Computed values

Formula & Space group & Method & Result \\
\hline
rhombohedral VFe$_3$Li$_2$O$_8$ & R$\bar{3}$m & r2SCAN+U shifted to the HSE06 gap & RI at 589 nm (polarization ⊥ c) 2.57; refractive index n$_c$ at 589 nm 3.12 \\
orthorhombic GaMn$_2$YSr$_2$O$_7$ & Ima2 & r2SCAN+U shifted to the HSE06 gap & n$_a$(589 nm) 2.01; refractive index along the b axis at 589 nm 1.96; refractive index n$_c$ at 589 nm 1.95 \\